First-principles data

Compound; Space group; Functional; Result
ZrPdSi3; #10; r²SCAN+rVV10; electronic DOS in a window of about ±0.2 eV centered on the Fermi energy 0.229 states/eV per atom
ordered MnSb0.5As0.25P0.25; #164; DFT (r2SCAN); "electronic DOS in a window of about ±0.2 eV centered on the Fermi energy 0.302 states/eV per atom; spin polarization ratio near the Fermi energy 9.79 %; Hill shear modulus 34.41 GPa; VRH Young's modulus 90.47 GPa; elastic stiffness coefficient c11 126.2 GPa; elastic stiffness coefficient c12 59.48 GPa"